Rb2K2P3 (space group Cmcm)
functional: HSE
calculated electronic band gap: 0.71 eV

CsBe2H5 (space group P4132)
functional: HSE
calculated electronic band gap: 6.35 eV